First-principles data

With HSE, we obtain for CdBe4Te5 [P-4m2] a theoretical band gap of 2.20 eV.

With r²SCAN, we obtain for Ba6V4SeS15 [R3c] a density of 3.41 g/cm³, an energy above competing phases of 20 meV/atom and a cohesive energy of 4.67 eV/atom.